Simulation summary

CH₃CHCHC(CH₃)O on Al-terminated NiAl(100) by detailed balance with unit sticking on RPBE//rev-vdW-DF2 (remark: the same calculation in rev-vdW-DF2 missed its lab check on binding energies) → log₁₀ of the desorption rate coefficient in s⁻¹ at 200 °C -2.8, log₁₀ of the desorption rate coefficient in s⁻¹ at 300 °C 1.0, log₁₀ of the desorption rate coefficient in s⁻¹ at 400 °C 3.6
CpH adsorbed on Al-terminated D023-ZrAl3(110) by detailed balance with unit sticking on optB88-vdW//rev-vdW-DF2 (remark: the same calculation in rev-vdW-DF2 missed its lab check on binding energies) → log₁₀ of the desorption rate coefficient in s⁻¹ at 200 °C 4.8, log₁₀ of the desorption rate coefficient in s⁻¹ at 300 °C 6.9, log₁₀ of the desorption rate coefficient in s⁻¹ at 400 °C 8.4
Al(Me-amd)(CH3)2 adsorbed on Al/Cu-terminated θ-CuAl2(101), Me-amd: N,N'-dimethylacetamidinate by detailed balance with unit sticking on optB88-vdW//rev-vdW-DF2 (remark: the same calculation in rev-vdW-DF2 missed its lab check on binding energies) → log₁₀ of the desorption rate coefficient in s⁻¹ at 200 °C 4.7, log₁₀ of the desorption rate coefficient in s⁻¹ at 300 °C 7.2, log₁₀ of the desorption rate coefficient in s⁻¹ at 400 °C 9.0